Formula & Symmetry & System & Method & Remark & γ$_{surf}$ [J m⁻²] \\
\hline
LaIrAs$_2$ & R$\bar{3}$m, #166 & (11$\bar{2}$0) slab, 8.1 Å thin film & r²SCAN & - & 1.16 \\
La$_4$Ag$_3$Sn & I4/mmm, #139 & (100) slab, 5.4 Å thin film & PBEsol & - & 0.85 \\
VRu$_4$Ge$_3$ & I4/mmm, #139 & (100) slab, 10.6 Å thin film & PET-OMat-S (machine-learned potential) & - & 1.29 \\
Pt$_3$CuAl$_2$ & P4/mmm, #123 & (110) slab, 4.0 Å thin film & HSE06 & doubtful: it includes the strain energy of another functional's geometry & 1.62 \\
rubidium trichlorostannate & Amm2, #38 & (010) slab, 7.6 Å thin film & HISS & doubtful: it includes the strain energy of another functional's geometry & -0.05 \\
KMnSb & P4/nmm & (100) surface, 6.8 Å film & r²SCAN & not the ground state; doubtful: it includes the strain energy of another functional's geometry & 0.58 \\
Ti$_5$FeN$_6$ & C2/m, #12 & (010) slab, 8.9 Å thin film & HSE06 & not the ground state; doubtful: it includes the strain energy of another functional's geometry & 2.95 \\
V$_2$MoO$_6$ & P4$_2$/mnm, #136 & (001) slab, 8.2 Å thin film & r²SCAN & - & 1.26 \\
BaCaPt & P4/nmm, #129 & (100) slab, 11.8 Å thin film & r²SCAN & - & 0.45 \\
GeSiC & I4$_1$md, #109 & (110) slab, 4.7 Å thin film & HSE06 & doubtful: it includes the strain energy of another functional's geometry & 1.10 \\
Pt$_2$Ni$_5$Ga$_2$ & C2/m, #12 & (110) slab, 13.5 Å thin film & r²SCAN & - & 2.17 \\
MgAgCl3 & P-31m & (10-10) surface, 5.7 Å film & r²SCAN & - & 0.30 \\
Pd$_3$Ag$_2$Sn & P2/m, #10 & (001) slab, 13.9 Å thin film & rev-vdW-DF2 & doubtful: it includes the strain energy of another functional's geometry & 0.99 \\
VPd$_5$ & Cmmm, #65 & (010) slab, 17.1 Å thin film & r2SCAN+rVV10 & doubtful: it includes the strain energy of another functional's geometry & 1.85 \\
Co$_8$Si & I4/mmm, #139 & (110) slab, 5.2 Å thin film & SevenNet-0 (machine-learned potential) & - & 2.56 \\
Rh$_8$Co & I4/mmm, #139 & (001) slab, 3.7 Å thin film & HISS & not the ground state; doubtful: it includes the strain energy of another functional's geometry & 1.70 \\